Calculated properties

WC gives HfWNb2O8 (#65) a formation enthalpy of -2.7 eV atom⁻¹.
SCAN predicts that Ag3RbS2 (#12) has a formation enthalpy of -0.5 eV atom⁻¹.
BLYP predicts that Cu5Hg (#189) has a formation enthalpy of 0.0 eV atom⁻¹.
r2SCAN meta-GGA predicts that Al5NiPtRu3 (#99) has a formation enthalpy of -0.8 eV atom⁻¹.
SevenNet-l3i5+D3(BJ) (machine-learned potential) gives ordered Sn0.75Si0.25O2 (#21) a formation enthalpy of -1.8 eV atom⁻¹.
GGA-PBEsol predicts that Zn6La2SiGe (#38) has a formation enthalpy of -0.5 eV atom⁻¹.
PET-OMAD-S (machine-learned potential) gives PbSnBeSe3 (I4mm) a formation enthalpy of -0.3 eV atom⁻¹.
LAK predicts that TiSnO3 (#167) (remark: doubtful: it includes the strain energy of another functional's geometry) has a formation enthalpy of -2.4 eV atom⁻¹.
r2SCAN meta-GGA gives Sn2Sb2Te3S2 (#8) a formation enthalpy of -0.2 eV atom⁻¹.
rVV10 gives PuPt5 (R3m) (remark: doubtful: it includes the strain energy of another functional's geometry) a formation enthalpy of -0.5 eV atom⁻¹. When PuPt5 (phase not stated) is measured, the formation enthalpy is -265 kJ/mol, or -0.457 eV/atom (298 K, Knudsen effusion mass spectrometry).
PET-OMat-S (machine-learned potential) gives In3Co2Mn (#123) a formation enthalpy of 0.2 eV atom⁻¹.
PET-OMat-S (machine-learned potential) gives Au2CuAlTe4 (P1) a formation enthalpy of -0.2 eV atom⁻¹.
HSE06 hybrid DFT predicts that Nb2WZr2C5 (#166) has a formation enthalpy of -0.7 eV atom⁻¹.
HSE06 hybrid DFT gives SnLi2MgSe4 (#82) a formation enthalpy of -1.1 eV atom⁻¹.
rVV10 gives ReWNb2Se8 (#25) a formation enthalpy of -0.5 eV atom⁻¹.
r2SCAN+rVV10 gives ScBi2SbTe6 (#6) a formation enthalpy of -0.5 eV atom⁻¹.
r2SCAN+D3(BJ) gives BiTe2I4 (P-1) a formation enthalpy of -0.5 eV atom⁻¹.
GAM predicts that Bi5SnBa2 (#107) (remark: doubtful: it includes the strain energy of another functional's geometry) has a formation enthalpy of -0.3 eV atom⁻¹.
r2SCAN meta-GGA predicts that Al2ZnGeO6 (#123) has a formation enthalpy of -1.0 eV atom⁻¹.
GGA-PBEsol gives Ni5RuMoTa (#25) a formation enthalpy of -0.2 eV atom⁻¹.
MS0 predicts that Co2N (#58) (remark: doubtful: it relaxed to a cell whose proportions differ from the given one's by over 8%) has a formation enthalpy of 0.2 eV atom⁻¹.
SevenNet-l3i5+D3(BJ) (machine-learned potential) gives MgNaSbI6 (#149) a formation enthalpy of -1.1 eV atom⁻¹.
r2SCAN meta-GGA predicts that VCsCl3 (#194) (remark: doubtful: the run may have ended in a false, metastable or unconverged electronic or spin state) has a formation enthalpy of -1.9 eV atom⁻¹.
GGA-PBEsol predicts that In3Ag2Au4 (#12) has a formation enthalpy of -0.1 eV atom⁻¹.
r2SCAN meta-GGA gives MnAgIn2Te4 (I-42m) a formation enthalpy of -0.4 eV atom⁻¹.
r2SCAN meta-GGA predicts that Sn2Cd2STe3 (#99) has a formation enthalpy of -0.3 eV atom⁻¹.
AM05 predicts that AlNiSc2O6 (#146) (remark: doubtful: it includes the strain energy of another functional's geometry) has a formation enthalpy of -2.7 eV atom⁻¹.
r2SCAN meta-GGA predicts that NiPtBa2O6 (#225) has a formation enthalpy of -1.7 eV atom⁻¹.
HSE06+D3(BJ) predicts that HfTiV2Se2Te6 (P1) (remark: doubtful: it includes the strain energy of another functional's geometry) has a formation enthalpy of -0.8 eV atom⁻¹.
DFT-LDA predicts that RbPbBi (P63mc) has a formation enthalpy of -0.3 eV atom⁻¹.
PET-OMat-S (machine-learned potential) predicts that LiSmSe2 (R-3m) has a formation enthalpy of -1.7 eV atom⁻¹.
MS2 predicts that BiHgBaNa (#216) (remark: doubtful: it includes the strain energy of another functional's geometry) has a formation enthalpy of -0.6 eV atom⁻¹.